Computed values

With r2SCAN+rVV10, we obtain for glassy Si0.5Li0.23Al0.15Sr0.12O1.46 (remark: a learned potential made the glass; this method failed its lab check; its conductivities tend to be low) a thermal conductivity at 600 K from Allen-Feldman theory of 1.06 W/(m·K).